Computed values

1. ordered GaAs0.4Sb0.6 (R-3m): GGA-PBEsol (remark: without LO-TO splitting) ω_max(Γ) 154 cm⁻¹
2. calcium magnesium selenide (CaMg3Se4) (Cm), [010] axis strained uniaxially by -3.6%: r²SCAN (remark: without LO-TO splitting) ω_max(Γ) 310 cm⁻¹
3. cesium strontium osmium oxide (Cs2SrOsO6) (Fm-3m): r²SCAN (remark: without LO-TO splitting) ω_max(Γ) 821 cm⁻¹
4. MnP-type PtSi, (100)-plane biaxial strain: +3%, cell clamped out of plane: r²SCAN (remark: without LO-TO splitting) ω_max(Γ) 384 cm⁻¹
5. Ta-Ni-Co compound Ta4NiCo (I422): PET-OMat-S (machine-learned potential) (remark: without LO-TO splitting) ω_max(Γ) 313 cm⁻¹
6. NbVFe (Imma), -1.2% biaxial strain in the (010) plane: HSE (remark: without LO-TO splitting) ω_max(Γ) 431 cm⁻¹
7. Co-Ni compound CoNi5 (P4/mmm), +1.6% [110] uniaxial strain, lateral dimensions fixed: r²SCAN (remark: without LO-TO splitting) ω_max(Γ) 287 cm⁻¹
8. Na-Hg-Bi compound Na2HgBi (Cmcm), with the lattice vectors of Na2AuBi: SevenNet-0 (machine-learned potential) (remark: without LO-TO splitting) ω_max(Γ) 151 cm⁻¹
9. lithium copper scandium telluride (LiCuSc2Te4) (I-42m): HSE12 (remark: without LO-TO splitting) ω_max(Γ) 291 cm⁻¹
10. barium lithium arsenide (BaLi4As2) (R-3m): PET-OMat-S (machine-learned potential) (remark: without LO-TO splitting) ω_max(Γ) 390 cm⁻¹
11. SnB2TiS6 (R-3), +0.5% biaxial strain in the (0001) plane: DFT-LDA (remark: without LO-TO splitting) ω_max(Γ) 829 cm⁻¹
12. MgBe2ZnS4 (P-42m): HSE (remark: without LO-TO splitting) ω_max(Γ) 566 cm⁻¹
13. Cs3As2Cl9 (P-3m1): r²SCAN (remark: without LO-TO splitting) ω_max(Γ) 320 cm⁻¹
14. AlBN2 (R3m), +1% biaxial strain in the (0001) plane: GGA-PBEsol (remark: without LO-TO splitting) ω_max(Γ) 1019 cm⁻¹
15. Mn-Ir compound MnIr7 (Fm-3m): r²SCAN (remark: not the ground state; without LO-TO splitting) ω_max(Γ) 221 cm⁻¹
16. Ti2Pt2GePb (R3m): r²SCAN (remark: without LO-TO splitting) ω_max(Γ) 288 cm⁻¹